Calculated properties

Si-terminated PtSi(011) with one Pt atom 1.0 Å below the surface replaced by W, axes b < a < c by BEEF-vdW on rescaled rev-vdW-DF2 geometries (remark: the same calculation in rev-vdW-DF2 missed its lab check on pure metals) -> W_Pt defect formation energy with chemical potentials from solid W and solid Pt 2.07 eV, seg. energy (ref. like site at depth 4.0 Å, negative favors this site) 0.65 eV
single substitutional Pt impurity in the surface plane of Ir(100) by rev-vdW-DF2 (remark: this method missed its lab check on pure metals; the real surface reconstructs, unlike this one) -> Pt_Ir defect formation energy with chemical potentials from solid Pt and solid Ir -0.48 eV, seg. energy (ref. like site at depth 3.8 Å, negative favors this site) -0.65 eV
one Zn atom filling a monovacancy 2.5 Å beneath the Mo(111) surface by r2SCAN+rVV10 on rescaled rev-vdW-DF2 geometries (remark: the same calculation in rev-vdW-DF2 missed its lab check on pure metals) -> Zn_Mo defect formation energy with chemical potentials from solid Zn and solid Mo 0.94 eV, seg. energy (ref. like site at depth 5.2 Å, negative favors this site) -0.02 eV
one In atom filling a monovacancy 2.1 Å beneath the Ru(0001) surface by RPBE on rescaled rev-vdW-DF2 geometries (remark: the same calculation in rev-vdW-DF2 missed its lab check on pure metals) -> substitution energy of In for Ru (In referenced to gas-phase InH3 minus 3/2 H2, Ru to solid Ru) -0.51 eV, seg. energy (ref. like site at depth 4.2 Å, negative favors this site) 0.09 eV
one copper atom replacing a host atom 4.0 Å beneath the (0001) face of ferromagnetic cobalt by RPBE on rescaled rev-vdW-DF2 geometries (remark: the same calculation in rev-vdW-DF2 missed its lab check on pure metals) -> E_sub (Cu from Cu(s), Co to FM Co(s)) 0.45 eV
one Pt atom filling a monovacancy 1.8 Å beneath the Cu(100) surface by RPBE on rescaled rev-vdW-DF2 geometries (remark: the same calculation in rev-vdW-DF2 missed its lab check on pure metals) -> Pt_Cu defect formation energy with chemical potentials from solid Pt and solid Cu -0.54 eV, seg. energy (ref. like site at depth 5.4 Å, negative favors this site) 0.06 eV
Si-terminated NbSi2(10-12) with one Nb atom 1.2 Å below the surface replaced by S, S relaxes off the site by BEEF-vdW on rescaled rev-vdW-DF2 geometries (remark: the same calculation in rev-vdW-DF2 missed its lab check on pure metals; metastable, as the impurity lies lower away from the site) -> incorporation energy of S in place of Nb (vs. gaseous H2S less H2 for S, crystalline Nb for the removed atom) 1.60 eV, seg. energy (ref. like site at depth 4.1 Å, negative favors this site) -2.65 eV
As substituting for one Ir atom at a depth of 0.3 Å in Al/Ir-terminated IrAl(110), As relaxes off the site by r2SCAN+rVV10 on rescaled rev-vdW-DF2 geometries (remark: the same calculation in rev-vdW-DF2 missed its lab check on pure metals) -> substitution energy of As for Ir (As referenced to gas-phase AsH3 minus 3/2 H2, Ir to solid Ir) 0.30 eV, seg. energy (ref. like site at depth 4.4 Å, negative favors this site) -3.08 eV
single Sn_Si defect 0.5 Å beneath the Si-terminated t-WSi2(112) surface by rev-vdW-DF2 (remark: this method missed its lab check on pure metals) -> impurity formation energy E_form for Sn in place of Si, relative to the elemental solids α-Sn and Si 0.17 eV, seg. energy (ref. like site at depth 4.4 Å, negative favors this site) -1.83 eV
one Cu atom filling a single Ni vacancy 0.5 Å beneath the Ni/Si-terminated (111) facet of NiSi, axes b < a < c by RPBE on rescaled rev-vdW-DF2 geometries (remark: the same calculation in rev-vdW-DF2 missed its lab check on pure metals) -> E_sub (Cu from Cu(s), Ni to FM Ni(s)) 0.70 eV, seg. energy (ref. like site at depth 4.0 Å, negative favors this site) -0.52 eV
one Zn atom filling a monovacancy 1.2 Å beneath the Rh(110) surface by RPBE on rescaled rev-vdW-DF2 geometries (remark: the same calculation in rev-vdW-DF2 missed its lab check on pure metals) -> Zn_Rh defect formation energy with chemical potentials from solid Zn and solid Rh -0.69 eV, seg. energy (ref. like site at depth 5.2 Å, negative favors this site) -0.17 eV
one indium atom incorporated in gamma-phase TiAl at the aluminum lattice site 5.5 Å below the (110) surface terminated by aluminum, indices of the four-atom cell by rev-vdW-DF2 (remark: this method missed its lab check on pure metals) -> substitution energy of In for Al (In referenced to gas-phase InH3 minus 3/2 H2, Al to solid Al) -1.51 eV
Cu substituting for one Sc atom at a depth of 0.2 Å in Al/Sc-terminated Al3Sc(111) by rev-vdW-DF2 (remark: this method missed its lab check on pure metals) -> Cu_Sc defect formation energy with chemical potentials from solid Cu and solid Sc 2.01 eV, seg. energy (ref. like site at depth 4.9 Å, negative favors this site) -0.55 eV
Pd in place of one Si atom in the top plane of the Si-terminated tetragonal MoSi2(112) surface by BEEF-vdW on rescaled rev-vdW-DF2 geometries (remark: the same calculation in rev-vdW-DF2 missed its lab check on pure metals; metastable, as the impurity lies lower away from the site) -> Pd_Si defect formation energy with chemical potentials from solid Pd and solid Si 0.19 eV, seg. energy (ref. like site at depth 4.4 Å, negative favors this site) -2.16 eV
Si-terminated CoSi2(111) slab with W substituted at one Si site 6.1 Å below the surface by r2SCAN+rVV10 on rescaled rev-vdW-DF2 geometries (remark: the same calculation in rev-vdW-DF2 missed its lab check on pure metals; the thin clean slab is slightly more stable with its upper planes slid) -> W_Si defect formation energy with chemical potentials from solid W and solid Si 0.97 eV
Al-terminated RuAl(100) slab with Pd substituted at one Al site 2.8 Å below the surface by RPBE on rescaled rev-vdW-DF2 geometries (remark: the same calculation in rev-vdW-DF2 missed its lab check on pure metals) -> Pd_Al defect formation energy with chemical potentials from solid Pd and solid Al 2.01 eV, seg. energy (ref. like site at depth 5.8 Å, negative favors this site) -0.26 eV